crystal; space group; system; functional; remark; result
ordered ScGa0.5Al0.5O3; R3, rhombohedral; -; SevenNet-l3i5 (machine-learned potential); -; cell volume per atom 10.5 Å³ per atom
ordered W0.5Mo0.5; Cmmm, orthorhombic; ε_biax = +2% in the (001) plane, all other strains zero; r2SCAN meta-GGA; doubtful: the k-mesh, or the interpolation on it, may be too coarse; density of states within about 0.2 eV of the Fermi energy 0.494 states/eV per atom